Compound  Symmetry  Theory  Mean electron effective mass [electron masses]
PX-phase PTO  -  GGA-PBE  1.08
Sn5MgO6  P4mm  LDA  0.39